[r²SCAN] wurtzite GaN (P63mc), Ca on Ga's site next to interstitial F, charge -2, Cs symmetry, atom: the defect's F, with 2 Ga, 1 Ca and 4 N as neighbours (remark: further local modes may be missing): single-atom (Einstein) wavenumber (stiffest axis, with all other atoms held) = 504 cm-1, single-atom (Einstein) wavenumber (middle axis, with all other atoms held) = 442 cm-1, single-atom (Einstein) wavenumber (softest axis, with all other atoms held) = 389 cm-1
[rev-vdW-DF2] CH3 on chd-precovered Ru(10-15) (1.2 chd/nm²), 1.69 nm² cell, chd: 1,3-cyclohexadiene (remark: this method missed its lab check on clean surfaces): adsorption energy (negative if bound) = -2.46 eV
[LAK on r²SCAN geometries] amorphous Ga-Zn-O with Ga:Zn = 1:1, O atom (bonded to 2 Ga and 1 Zn; 3.41 Å from the defect) at an O vacancy holding one H (charge +1; as H on metal; the missing O was bonded to 3 Ga; nearest metals Ga at 1.9 Å, Ga at 2.4 Å, Ga at 2.8 Å, Zn at 2.9 Å and Zn at 3.4 Å) (remark: such values missed their lab check; a learned potential made the glass): quadrupole coupling C_Q of ¹⁷O = 4.36 MHz
[HSE] zinc-blende ZnSe (F-43m), In substituting for Zn (In_Zn), ground-state configuration in each charge state (remark: not checked against measurements): relaxation volume (charge +1, Fermi level at the valence band top) = 14.1 Å³, relaxation volume (charge +1, Fermi level at the conduction band bottom) = 25.6 Å³, slope of the formation energy with tensile biaxial strain in the (001) plane (charge +1, Fermi level at the valence band top) = -46 meV/%, slope of the formation energy with tensile strain under uniaxial stress along [110] (charge +1, Fermi level at the valence band top) = -23 meV/%
[rev-vdW-DF2] amorphous SiO2 with 4.1 OH per nm², band of the antisymmetric Si-Cl stretch of Cl bonded to Si (one mode per cell) at the reacting site after the step O-H* + Si(nPr)Cl3 → O-Si(nPr)Cl2* + HCl, 1.5 nm² cell (remark: such values missed their lab check in r2SCAN+rVV10; one small patch, and a learned potential made the glass; the product may have lower forms): harmonic wavenumber = 543 cm-1
[transition-state theory with Eckart tunneling on r²SCAN-D4//ωB97X-D3(BJ)] gas-phase reaction of Sb(N(CH3)2)3 with NH2 to form Sb(CH3NCH2)(N(CH3)2)2 and NH3: log10 of the rate constant in cm³ molecule⁻¹ s⁻¹ (100 °C, high-pressure limit) = -11.4, log10 of the rate constant in cm³ molecule⁻¹ s⁻¹ (200 °C, high-pressure limit) = -11.7, log10 of the rate constant in cm³ molecule⁻¹ s⁻¹ (300 °C, high-pressure limit) = -11.9, log10 of the rate constant in cm³ molecule⁻¹ s⁻¹ (400 °C, high-pressure limit) = -12.0
[r²SCAN] added Ir atom in hydrogenated amorphous silicon carbide with 42% H (SiC:H), charge state +1, ground-state site in each structural model, averaged over models (remark: this method missed its lab check; the glass is a bond-switching model): distance from Ir to its nearest atom = 1.87 Å
[r²SCAN] amorphous In2O3, In atom (bonded to 5 O; to 6 O without the defect; 3.84 Å from the defect) at interstitial H (charge +1; as a hydroxyl; nearest metals In at 2.4 Å, In at 2.4 Å, In at 2.5 Å, In at 2.7 Å and In at 3.5 Å) (remark: such values missed their lab check, which had only other elements; a learned potential made the glass; the structure isn't a minimum in HSE06): quadrupole coupling C_Q of ¹¹⁵In = 162 MHz, field-gradient asymmetry η = 0.76
[spin-polarized r²SCAN+rVV10 on geometries relaxed without spin] short-circuited VN(111)/wz-Ga0.67Sc0.33N(0001)/VN(111) heterostructure with each electrode terminated by its N plane, 8 cation layers, ordered alloy whose minority cations form zigzag chains, rocksalt VN pseudomorphic to the film, single ferroelectric domain, abrupt junctions (remark: the same calculation in r2SCAN+rVV10 missed its lab check; an electrode reconstructed; includes any change in the interface's bonding): change in the electron barrier on polarization switching (pointing away from the electrode minus toward it) = 0.33 eV
[PBEsol on rescaled r²SCAN geometries] As1 In1 (F-43m), cleavage along the (100) plane, complementary In- and As-terminated surfaces, initial interplanar distance 1.53 Å at the cleavage plane (remark: not checked against measurements; may be of another magnetic state; the clean faces are a reconstruction, which may need heat to form; may depend on the slab's thickness): relaxed work of separation (both faces together, in the 1×1 cell) = 2.29 J/m²
[LAK ΔSCF on r²SCAN geometries] amorphous Ga-Zn-O with Ga:Zn = 5:1, Ga atom (neighbours O at 1.85, 1.89, 1.91 and 1.93 Å; nearest metal Ga at 3.05 Å; 3.97 Å from the defect) at an O vacancy (charge +2; the missing O was bonded to 3 Ga; nearest metals Ga at 1.9 Å, Ga at 2.8 Å, Ga at 2.9 Å, Ga at 3.1 Å and Ga at 3.6 Å) (remark: not checked against measurements; a learned potential made the glass; includes a lasting rearrangement of the glass; without the cell's charged background, about 0.2 eV higher per unit of positive charge): core-level Ga 2p binding-energy shift (relative to its element's mean in the defect-free film) = 0.69 eV
[optB88-vdW on rev-vdW-DF2 geometries] clean β-Ga2O3(010) slab, ordered monolayer of the amine C4H11N (R-NH2 → RNH2*, R = butyl), 1-molecule cell, 1.46 molecules/nm² (remark: not checked against measurements; the uncoated surface has a lower, rebuilt form): reaction energy per molecule (from the uncoated surface and the gas, negative if favourable) = -2.45 eV
[r²SCAN+rVV10] H–Ge(100)(2×1) with one Ge–H bond per dimer atom, gain peak (mostly the C-H stretch of CH2 bonded to C and N; the higher in wavenumber of 2 such) in the infrared difference spectrum (after less before, reacting groups only, field normal to the surface, 20 cm-1 line width) of the step Ge-H* + Hf(NEtMe)4 → Ge-NEtMe* + HfH(NEtMe)3, 1.3 nm² surface cell (remark: not checked against measurements; the product may have lower forms): infrared intensity gained (per cell, as that of one line of the same height) = 5.0 km/mol
[HSE] 2H-MoSe2 (P63/mmc), Cd substituting for Mo (Cd_Mo): highest stable charge = 0.00 e
[r²SCAN+rVV10] otherwise unpassivated GaSb(110) surface, reaction PH3(g) + CH3* → PH2* + CH4(g) (exchange with a surface group; the molecule's H atom bonds to the surface group's C atom, and the rest of the molecule stays on the surface) at a surface Ga atom, neighbouring Sb site occupied by H, cell area 1.58 nm²: Bader charge of the reacting Ga atom at the transition state = 0.58 e, Bader charge of the reacting C atom at the transition state = -0.45 e, Bader charge of the reacting P atom at the transition state = 0.80 e, Bader charge of the reacting H atom at the transition state = 0.21 e
[r²SCAN+rVV10//rev-vdW-DF2] Al(C2H5)3Cl adsorbed on Al-terminated NiAl(100) (remark: the same calculation in rev-vdW-DF2 missed its lab check): formation energy (against Al(s), CH4(g), HCl(g) and H2(g)) = 1.16 eV